DFT results

We ran HSE06 on substitutional carbon on the boron site complexed with a nitrogen-on-boron antisite in h-BN [P6$_3$/mmc, no. 194] (at the measured lattice, charge 0, spin 1/2, about C1 symmetry, nucleus: B with 3 N at 1.43 to 1.44 Å, 2.42 Å from the atom with the most spin, the lower in isotropic coupling's size of 2 such) (remark: in a test radical the isotropic part was over 25% off the all-electron value) and found that its a$_{iso}$(¹¹B) is 14.7 MHz and its axial part b of the boron-11 hyperfine tensor (where A∥ = a + 2b) is 2.30 MHz.